Crystal & Space group & Case & Theory & Remark & Result \\
\hline
wurtzite AlN & - & Ir-for-Al substitution ($\mathrm{Ir_{Al}}$), spin magnetic moments of 2 and 1 μB in charge states -2 and -3, respectively, metastable in charge state -3 & r²SCAN & such values missed their lab check & PL band width W(0 K) for hole capture by the -3 state 0.44 eV \\
bixbyite In$_{2}$O$_{3}$ & Ia$\bar{3}$, No. 206 & Se-for-O substitution ($\mathrm{Se_{O}}$), total magnetic moment 1 μB for q = +5 and 0 μB for q = +4 & DD-r2SCAN & it has rearranged away from the named sites; one charge is never the lowest (negative U); an unsure charge correction; such values missed their lab check & photoluminescence linewidth at 0 K for recombination of a conduction-band electron with the defect in charge state +5 0.43 eV \\
monoclinic ZrO$_{2}$ & - & C interstitial defect ($\mathrm{C_{i}}$), spin magnetic moments of 1 and 0 μB in charge states -3 and -4, respectively, metastable in charge state -3 & HISS & one charge is never the lowest (negative U); the same atoms are lower as another defect; the host also self-traps holes; such values missed their lab check & PL band width W(0 K) for hole capture by the -4 state 0.45 eV \\
beta-Si$_{3}$N$_{4}$ & P6$_{3}$/m, No. 176 & vacancy–H complex ($\mathrm{V_{N}}$–$\mathrm{H_{i}}$), N sublattice position coordinated by 3 Si atoms, mean separation 1.73 Å, total spin magnetization 0 μB (charge state 0), 1 μB (charge state -1), metastable state of the -1 defect & HSE06 & one charge is never the lowest (negative U); such values missed their lab check & PL band width W(0 K) for hole capture by the -1 state 0.55 eV \\
4H-SiC & - & Be–Mg complex ($\mathrm{Be_{Si}}$–$\mathrm{Mg_{Si}}$), Si_k–Si_k site pair, M(q = -2) = 0 μ_B, M(q = -3) = 1 μ_B, with the q = -3 state metastable & DD-r2SCAN & the spin is unsure; the pair isn't bound at some charges; such values missed their lab check & photoluminescence linewidth at 0 K for recombination of a conduction-band electron with the defect in charge state -2 0.40 eV; PL band width W(0 K) for hole capture by the -3 state 0.35 eV \\
ordered Hf$_{0.5}$Zr$_{0.5}$O$_{2}$ & Pc, No. 7 & Ta–H complex ($\mathrm{Ta_{Hf}}$–$\mathrm{H_{i}}$), spin magnetic moments of 1 and 0 μB in charge states -1 and -2, respectively, metastable in charge state -2 & r²SCAN & the host also self-traps holes; such values missed their lab check & PL band width W(0 K) for hole capture by the -2 state 0.48 eV \\
zinc-blende SiGe & F-43m & P on Si's site next to a vacancy of Ge, an ordered alloy, net spin 0 μB at charge -1 and 1 μB at charge -2 & HSE06 & the same atoms are lower as another defect; such values missed their lab check & PL band width W(0 K) for hole capture by the -2 state 0.11 eV \\
monoclinic HfO2 & P21/c & Ta on Hf's site next to interstitial H, net spin 1 μB at charge -1 and 2 μB at charge -2, in a metastable form at charge -1 & HSE06 & the pair isn't bound at some charges; the host also self-traps holes; such values missed their lab check & PL band width W(0 K) for hole capture by the -2 state 0.51 eV \\
c-Si & - & Bi–Si complex ($\mathrm{Bi_{Si}}$–$\mathrm{Si_{i}}$), spin magnetic moments of 1 and 0 μB in charge states +2 and +1, respectively, metastable in charge state +1 & r²SCAN & one charge is never the lowest (negative U); it has rearranged away from the named sites; the pair isn't bound at some charges; such values missed their lab check & photoluminescence linewidth at 0 K for recombination of a conduction-band electron with the defect in charge state +2 0.09 eV \\
quartz (SiO$_{2}$) & P3$_{2}$21, No. 154 & C–Li complex ($\mathrm{C_{O}}$–$\mathrm{Li_{i}}$), total magnetic moment 0 μB for q = +3 and 1 μB for q = +2 & HSE06 & the same atoms are lower as another defect; one charge is never the lowest (negative U); the pair isn't bound at some charges; an unsure charge correction; such values missed their lab check & photoluminescence linewidth at 0 K for recombination of a conduction-band electron with the defect in charge state +3 0.77 eV \\
rutile TiO2 & P42/mnm & Pt on Ti's site, net spin 1 μB at charge -1 and 0 μB at charge -2 & HISS & the spin is unsure; a lower electronic state was found; depends on the cell's size; the host also self-traps holes; such values missed their lab check & PL band width W(0 K) for hole capture by the -2 state 0.49 eV \\
hexagonal La$_{2}$O$_{3}$ & - & Co-for-La substitution ($\mathrm{Co_{La}}$), total magnetic moment 4 μB for q = 0 and 3 μB for q = -1 & HISS & the host also self-traps holes; such values missed their lab check & PL band width W(0 K) for hole capture by the -1 state 0.57 eV \\